DFT results

Compound & Theory & Remark & Result \\
\hline
a-Zn0.65Hf0.3In0.05O1.325 & r2SCAN with HSE06's shift & a learned potential made the glass & index of refraction at 633 nm 2.007 \\
a-Zn0.27Nb0.26Ta0.25Zr0.22O1.985 & r2SCAN & a learned potential made the glass & static dielectric constant 19.2 \\
a-In0.41Sn0.23Ga0.19W0.17O1.87 & r2SCAN with HSE06's shift & a learned potential made the glass & calculated optical band gap (Tauc) 3.31 eV; index of refraction at 633 nm 2.047 \\
a-La0.71Zr0.29O1.645 & r2SCAN+rVV10 & a learned potential made the glass & mass density (ρ) 6.034 g/cm^3; modulus of elasticity 92.4 GPa; ⟨CN_cation⟩ 6.48; mean nearest-neighbour bond distance 2.382 angstrom; E_form -3.71 eV atom⁻¹ \\
a-Ge10S73Sb10Si7 & r2SCAN+D3 & a learned potential made the glass & E_form -0.249 eV atom⁻¹ \\
a-Zr0.89Al0.11OxNy (N/(N+O) = 0.12) & r2SCAN+rVV10 & a learned potential made the glass & mass density (ρ) 5.350 g/cm^3; modulus of elasticity 145 GPa; ⟨CN_cation⟩ 6.22; mean nearest-neighbour bond distance 2.116 angstrom; E_form -3.35 eV atom⁻¹ \\
a-As9Sb31Se60 & r2SCAN+rVV10 & a learned potential made the glass & mass density (ρ) 5.048 g/cm^3; modulus of elasticity 18.7 GPa; CN_avg 2.53; mean nearest-neighbour bond distance 2.597 angstrom; E_form -0.154 eV atom⁻¹ \\
amorphous B53N26Si21 at 2.115 g/cm³ & r2SCAN+rVV10 & a learned potential made the glass & modulus of elasticity 154 GPa; CN_avg 3.92; mean nearest-neighbour bond distance 1.784 angstrom; E_form -0.220 eV atom⁻¹; P -2.9 GPa \\
amorphous La44Hf26Al22Y8 oxide & r2SCAN with HSE06's shift & a learned potential made the glass & calculated optical band gap (Tauc) 5.46 eV; index of refraction at 633 nm 1.980 \\
amorphous Y88Ta12 oxide & r2SCAN+rVV10 & a learned potential made the glass & mass density (ρ) 5.605 g/cm^3; modulus of elasticity 110 GPa; ⟨CN_cation⟩ 6.25; mean nearest-neighbour bond distance 2.258 angstrom; E_form -3.74 eV atom⁻¹ \\
a-Hf0.54Al0.21Nb0.16Si0.09O1.975 & r2SCAN & a learned potential made the glass & static dielectric constant 15.4 \\
a-Hf0.5Ti0.25Te0.25O2 & r2SCAN with HSE06's shift & a learned potential made the glass & calculated optical band gap (Tauc) 3.97 eV; index of refraction at 633 nm 2.175 \\
amorphous Hf53Al25Zr22 oxide & r2SCAN+rVV10 & a learned potential made the glass & mass density (ρ) 7.302 g/cm^3; modulus of elasticity 149 GPa; ⟨CN_cation⟩ 6.05; mean nearest-neighbour bond distance 2.057 angstrom; E_form -3.59 eV atom⁻¹ \\
amorphous Sn33In29Ge25Si13 oxide & r2SCAN+rVV10 & a learned potential made the glass & mass density (ρ) 5.547 g/cm^3; modulus of elasticity 99.4 GPa; ⟨CN_cation⟩ 5.17; mean nearest-neighbour bond distance 1.992 angstrom; E_form -1.90 eV atom⁻¹ \\
a-Si0.54N0.46 (mass density 2.782 g cm⁻³) & r2SCAN & a learned potential made the glass & static dielectric constant 11.1 \\
amorphous Zr62Ti38 oxide & r2SCAN+rVV10 & a learned potential made the glass & mass density (ρ) 4.978 g/cm^3; modulus of elasticity 139 GPa; ⟨CN_cation⟩ 6.31; mean nearest-neighbour bond distance 2.072 angstrom; E_form -3.53 eV atom⁻¹ \\